DFT results

We ran MACE-MPA-0 (machine-learned potential) on InAl$_{4}$N$_{2}$P$_{3}$ (No. 119) (remark: without LO-TO splitting) and found that its highest zone-center phonon frequency is 499 cm-1.

We ran PET-OMat-S+D3(BJ) (machine-learned potential) on C$_{18}$H$_{16}$N$_{2}$O$_{4}$ (No. 2) (P = 1.5 GPa) (remark: without LO-TO splitting) and found that its highest zone-center phonon frequency is 3171 cm-1.

When Ba$_{2}$TlSbO$_{6}$ (No. 148) is calculated with r2SCAN (remark: without LO-TO splitting), the highest zone-center phonon frequency is 703 cm-1.

When KIn3P2Te2 (P-4m2) is calculated with SevenNet-l3i5 (machine-learned potential) (remark: without LO-TO splitting), the highest zone-center phonon frequency is 316 cm-1.

We ran PBEsol on Ge$_{2}$N$_{2}$O (No. 44) (+2% biaxial (100) strain at constant perpendicular cell length) (remark: without LO-TO splitting) and found that its highest zone-center phonon frequency is 868 cm-1.

We ran MACE-MPA-0 (machine-learned potential) on In$_{3}$GaP$_{2}$Bi$_{2}$ (No. 38) (remark: without LO-TO splitting) and found that its highest zone-center phonon frequency is 278 cm-1.

We ran HSE06+D3(BJ) on PoSe$_{2}$ (No. 12) (remark: without LO-TO splitting) and found that its highest zone-center phonon frequency is 217 cm-1.

We ran MACE-MPA-0 (machine-learned potential) on HgCuO (No. 11) (remark: without LO-TO splitting) and found that its highest zone-center phonon frequency is 620 cm-1.

We ran PBEsol on TiBiO$_{3}$ (No. 221) (remark: without LO-TO splitting) and found that its highest zone-center phonon frequency is 540 cm-1.

When Fe5Pt4Pd (Pmmm) is calculated with MACE-MPA-0 (machine-learned potential) (remark: without LO-TO splitting), the highest zone-center phonon frequency is 201 cm-1.

When Ta2P (I4/mcm) is calculated with PET-MAD-S 1.6 (machine-learned potential) (remark: without LO-TO splitting), the highest zone-center phonon frequency is 387 cm-1.

We ran PBEsol on Hg$_{2}$PoTe (No. 123) (+2% uniaxial deformation along [110]) (remark: without LO-TO splitting) and found that its highest zone-center phonon frequency is 116 cm-1.

We ran PET-OMAD-S (machine-learned potential) on Pb$_{3}$GeSe$_{4}$ (No. 166) (remark: without LO-TO splitting) and found that its highest zone-center phonon frequency is 157 cm-1.

When In$_{4}$Ga$_{3}$AlP$_{8}$ (No. 115) is calculated with PET-OMat-S (machine-learned potential) (remark: without LO-TO splitting), the highest zone-center phonon frequency is 421 cm-1.

We ran PBEsol on La$_{4}$ZrN$_{5}$ (No. 87) (remark: without LO-TO splitting) and found that its highest zone-center phonon frequency is 452 cm-1.

When Sc2PdZn (Fm-3m) is calculated with r2SCAN (remark: doubtful: differences from other cells or methods may come from unequal k-meshes, smearings or other settings; without LO-TO splitting), the highest zone-center phonon frequency is 231 cm-1.

When Sr3VN3 (Cmcm) is calculated with SevenNet-0+D3(BJ) (machine-learned potential) (remark: without LO-TO splitting), the highest zone-center phonon frequency is 688 cm-1.

We ran PBEsol on Zr$_{4}$MoC$_{4}$ (No. 87) (remark: without LO-TO splitting) and found that its highest zone-center phonon frequency is 667 cm-1.

When Zn$_{2}$Pd$_{3}$Pt$_{3}$ (No. 47) is calculated with SevenNet-0 (machine-learned potential) (remark: without LO-TO splitting), the highest zone-center phonon frequency is 177 cm-1.

When Li$_{3}$NiH$_{6}$ (No. 12) is calculated with PET-OMat-S (machine-learned potential) (remark: without LO-TO splitting), the highest zone-center phonon frequency is 1829 cm-1.

When Sc$_{2}$Bi$_{2}$TeSe (No. 99) is calculated with HSE06 (remark: without LO-TO splitting), the highest zone-center phonon frequency is 233 cm-1.

When Pb$_{2}$SnSSe$_{2}$ (No. 164) is calculated with AM05 (remark: without LO-TO splitting), the highest zone-center phonon frequency is 207 cm-1.

When Ti5C2N3 (Immm) is calculated with PBEsol (remark: without LO-TO splitting), the highest zone-center phonon frequency is 644 cm-1.

We ran PET-MAD-S 1.6 (machine-learned potential) on BaCF (No. 12) (remark: without LO-TO splitting) and found that its highest zone-center phonon frequency is 1908 cm-1.

We ran r2SCAN on UNi2In (Fm-3m) (+1.2% biaxial strain in the (001) plane) (remark: without LO-TO splitting) and found that its highest zone-center phonon frequency is 161 cm-1.

When V$_{2}$RhNi (No. 123) is calculated with HISS (remark: without LO-TO splitting), the highest zone-center phonon frequency is 299 cm-1.

When Ir$_{7}$Sn (No. 225) is calculated with GFN1-xTB (tight binding) (remark: without LO-TO splitting), the highest zone-center phonon frequency is 191 cm-1.

We ran PBEsol on δ-VPO$_{5}$ (remark: without LO-TO splitting) and found that its highest zone-center phonon frequency is 1180 cm-1.

We ran Stillinger-Weber (force field) on CdHgSTe (P3m1) (+1% biaxial strain in the (11-20) plane) (remark: without LO-TO splitting) and found that its highest zone-center phonon frequency is 345 cm-1.

We ran PBEsol on Hf$_{2}$VAl (No. 123) (remark: without LO-TO splitting) and found that its highest zone-center phonon frequency is 268 cm-1.

We ran r2SCAN on rock-salt TaC (Fm-3m) (-0.8% biaxial strain in the (001) plane) (remark: without LO-TO splitting) and found that its highest zone-center phonon frequency is 562 cm-1.

We ran SevenNet-l3i5 (machine-learned potential) on TiZnIn$_{2}$ (No. 123) (remark: without LO-TO splitting) and found that its highest zone-center phonon frequency is 183 cm-1.